## ordered Ga0.75Al0.25P0.5As0.5 (Fmm2)
r2SCANh results
average volume per atom: 21.4 A^3/atom